| crystal | symmetry | theory | result |
|---|---|---|---|
| PaRuPd2 | P4/mmm | GGA-PBEsol | net magnetic moment μ 0.00 Bohr magnetons per atom |
| Ag2GeS3 | Cmc21 | r²SCAN, of the electrons alone | RI 2.682; birefringence 0.144 |
| Ba2Ge5Si | Amm2 | r²SCAN+rVV10 | spin polarization of the current (negative for minority spin) 0.0 %; rms electron velocity at the Fermi level 9.96 10⁵ m/s; lowest intraband plasma frequency over all polarization directions 2.69 eV; ρ_0λ 16.8 10⁻¹⁶ Ω m²; resistivity × electron MFP, best axis 7.8 10⁻¹⁶ Ω m²; worst-axis ρλ product 40.6 10⁻¹⁶ Ω m² |
| F3GeLi | P63mc | GGA-PBE | D_calc 3.19 g cm⁻³; E_compound − E_competing phases 8 meV per atom; energy of cohesion 4.20 eV/atom |
| YScAs2 | R-3m | r²SCAN | E_f -1.69 eV/atom |
| O5Tl4U | I4/m | HSE | calculated band-gap energy 2.48 eV |
| CsCuHfSe3 | Cmcm | r²SCAN+rVV10 | net magnetic moment μ 0.00 Bohr magnetons per atom |
| AuRbTe2 | P4/mbm | a model fitted to full electron-phonon transport (PBEsol, on bands fitted to HSE06's, with spin-orbit coupling) | peak directionally averaged thermoelectric power factor for electrons, predicted by a model fit to full matrix elements 16 μW/(cm K²) |
| Au4In4K | I4/m | r²SCAN+rVV10 | E_f -0.27 eV/atom |
| Cl6TeZn4 | R3 | HSE | calculated smallest direct band-gap energy E_g,dir 4.69 eV; calculated electronic band gap E_g with SOC included 4.54 eV |
| Ni2S2Tl | I4/mmm | r²SCAN | E_f -0.39 eV/atom |
| AuCu3-type Ga3Lu | - | GGA-PBEsol | square-wire resistivity ρ (w = 8 nm, T = 300 K) 23.9 μΩ-cm |